First-principles data

HSE06 on r²SCAN geometries run on indium zinc oxide (amorphous, 1 In per 1 Zn), O atom (bonded to 3 In; 2.84 Å from the defect) at an O vacancy holding two H (charge 0; as two H on metals; the missing O was bonded to 3 In and 1 Zn; nearest metals Zn at 1.9 Å, In at 2.1 Å, In at 2.2 Å, In at 2.8 Å and In at 3.0 Å) (remark: such values missed their lab check; a learned potential made the glass) finished: electric quadrupole coupling constant C_Q of the O-17 nucleus = 3.91 MHz
r²SCAN run on interfacial Al in the Ir(111)/N-TaN(0001) coincidence interface (N-terminated TaN, WC structure type), most stable site, one solute atom per 1.02 nm², matched at 16:13 surface cells, rotated by 13.9°, TaN strained by 2.7% and 2.7% (remark: an idealized interface, with no sites tried inside the TaN) finished: distance from the Al solute to the nearest N atom = 1.88 Å, distance from the Al solute to the nearest Ir atom = 2.52 Å, Bader charge of the Al solute = 2.30 e, magnetic moment of the Al solute (Hirshfeld) = 0.00 μB, Voronoi atomic volume of segregated Al = 15.4 Å^3
r²SCAN run on indium phosphide [F-43m], substitutional Be on the In site at the P core of the Lomer edge dislocation, Burgers vector 1/2⟨110⟩, line along ⟨110⟩, glide plane (001), core structure: 5/7 ring, one defect per 16.7 Å of line (remark: the crystal between the cell's cores is strongly sheared) finished: nearest-neighbour distance of Be in the bulk, charge state -1 = 2.26 Å, Löwdin atomic charge on Be in the bulk (q = -1) = 1.37 e
r²SCAN ΔSCF run on monoclinic hafnium oxide, Sc_Hf–S_O center, charge +1, on the O site with 3 Hf at 2.04 to 2.14 Å, atom: S with 1 O at 1.70 Å, 1 Sc at 2.46 Å and 5 Hf at 2.50 to 3.34 Å, part of the defect (remark: such values missed their lab check, which had only other elements) finished: ΔEB(S 2p) relative to S_O (q = 0) = 2.75 eV, initial-state contribution to the S 2p core-level shift relative to substitutional S on the O site in charge state 0 = 2.67 eV, core-hole screening contribution to the S 2p binding-energy shift with respect to substitutional S_O with charge 0 = 0.08 eV
rev-vdW-DF2//r²SCAN+rVV10 run on hydroxylated rutile SnO2(110), with 4.7 terminal OH and 4.7 bridging OH per nm², reaction O-Sn(OMe)3* + H2O → O-Sn(OH)(OMe)2* + MeOH (co-reactant's ligand exchange; following O-H* + Sn(OMe)4 → O-Sn(OMe)3* + MeOH; the grafted Sn is bonded to one O and one OH of the surface), 1.29 nm² cell (remark: r2SCAN+rVV10 missed its lab check on barriers; a barrierless path may exist; a lower path may exist; sensitive to the slab's thickness; the starting surface has a lower form) finished: forward barrier from the adsorbed state = 0.35 eV, E(TS) − E(separated reactants) = -0.32 eV, activation barrier for the reverse reaction, starting from the adsorbed products = 0.13 eV, overall ΔE‡ including the desorption step (greatest rise from any state to any that follows it) = 0.75 eV
r²SCAN+rVV10 run on β-Si3N4(0001) with 6.0 NH2 and 6.0 NH per nm², reaction N-H* + Cu(dmap)2 → N-Cu(dmap)* + Hdmap (first ligand exchange; dmap = 1-dimethylamino-2-propoxo), 1.50 nm² cell finished: Bader net atomic charge on the reacting H atom, transition state = 0.57 e, Bader net atomic charge on the reacting Cu atom, transition state = 1.06 e, Bader net atomic charge on the reacting O atom, transition state = -1.16 e
r²SCAN on HSE06 geometries run on HZO [Pc], Mg_Hf–F_O center, polar orthorhombic phase, Hf and Zr in alternate (001) planes, charge 0, spin 1/2, on the O site with 1 Hf and 2 Zr at a mean 2.11 Å, about C1 symmetry, nucleus: O with 2 Hf at 2.02 to 2.21 Å and 1 Zr at 2.17 Å, 2.6 Å from the atom with the most spin (remark: this charge is never the stable one) finished: oxygen-17 quadrupole coupling constant (QCC) = 1.69 MHz, Voronoi spin population of the atom = 0.090 electrons
r²SCAN-D4//ωB97X-D3(BJ) run on the product complex of the gas-phase ligand exchange SiH2I2 + Al(C2H5)3 → SiH2ICH2CH3 + Al(C2H5)2I, singlet (remark: not checked against measurements) finished: H_rel (298 K, separated reactants as zero) = -142.7 kJ/mol
r²SCAN+rVV10 run on hydroxylated wz-ZnO(0001) (5.6 μ-OH nm⁻²), surface O atom (bonded to 2 Zn, and to Sn of the adsorbate; 0.2 Å above the adsorbate-free surface's top heavy atom) beside the adsorbed product of the step O-SnMe3* + H2O → O-SnMe2(OH)* + CH4 (earlier: SnMe4 binds at O-H and loses Me as CH4), coverage 0.92 per nm² (remark: the slab has an unscreened polarization field; the product may have lower forms) finished: smallest bond length d(O–Zn) = 2.05 Å, largest bonded O–Zn distance = 2.06 Å, O(surface)-Sn(adsorbate) bond distance = 1.95 Å
PBEsol on HSE06 geometries run on 4H-silicon carbide, vanadium-on-Si substitution adjacent to a Si-on-C antisite defect, 4H polytype, charge 0, spin 1/2, on the quasi-cubic site of C and the quasi-cubic site of Si, about C1 symmetry, nucleus: Si with 4 C at 1.86 to 1.94 Å, 2.68 Å from the atom with the most spin (remark: the isotropic part lacks core polarization) finished: isotropic hyperfine constant a(²⁹Si) = -32.7 MHz, ²⁹Si anisotropic hyperfine parameter b (with A∥ = a + 2b) = -0.86 MHz
HSE06 run on wurtzite aluminum nitride, H_i–Ca_Al center, charge -1, spin 1/2, about Cs symmetry, nucleus: Ca with 4 N at 2.19 to 2.24 Å and 1 H at 2.27 Å, part of the defect, 2.27 Å from the atom with the most spin (remark: this charge is never the stable one; the isotropic part lacks core polarization) finished: smallest principal ⁴³Ca hyperfine interaction constant by absolute value = 3.09 MHz, intermediate-magnitude principal value of the ⁴³Ca hyperfine tensor = 3.10 MHz, ⁴³Ca hyperfine tensor eigenvalue of largest absolute value = 3.23 MHz
HSE06 run on Si on C's site near the interface of nitrided SiO2 on the polar faces of 4H-SiC, 5.8 Å into the 4H-SiC from interface 2, the C face, (000-1), of 4H-SiC against nitrided SiO2, at a site bonded to 4 Si (remark: one site in one model; shallow levels aren't counted) finished: q(EF = E_VBM), 4H-SiC = 1 e, stable charge state at the CBM of 4H-SiC = 0.00 e
r²SCAN ΔSCF on r²SCAN+rVV10 geometries run on bare Co(0001), surface Co atom (bonded to 9 Co, and to C of the adsorbate; level with the adsorbate-free surface's top heavy atom) beside intact adsorbed RuCp2, coverage 1.19 per nm² (remark: its lab check passed, but had no case like this; partly dissociated, with a bond stretched by over 18%; its calibration, in a metal, may not carry over; at best metastable, as a reacted form is lower; about the mean of a spin-split line) finished: BE(Co 2p3/2) relative to the Fermi edge with single-line experimental calibration = 778.30 eV
HSE06 run on HfO2/Si(001) stack, Si atom (bonded to 1 O at 1.62 Å and 2 Si at 2.30 to 2.31 Å; 0.0 Å from the defect's centre; 0.9 Å into the Si from the interface) at a Si dangling bond (backed by two Si and one O) (charge +1; 0.9 Å into the Si from the interface) in a stack (remark: one small model of the interface) finished: IAO-derived net atomic charge q(Si) in the ground state = 0.83 e
r²SCAN+rVV10 run on bare MgO(100) surface, gain peak (mostly the umbrella of CH3 bonded to Si) in the infrared difference spectrum (after less before, reacting groups only, field normal to the surface, 20 cm-1 line width) of the step SiMe3(NMe2) → SiMe3* + NMe2*, 1.4 nm² cell (remark: such values missed their lab check in r2SCAN+rVV10; the product may have lower forms) finished: ν̃_harm = 1271 1/cm
HSE06 run on rhombohedral lanthanum aluminate, Ga_La (remark: the carriers may be the host's own; a charge may not be stable) finished: most positive stable charge state = 2 e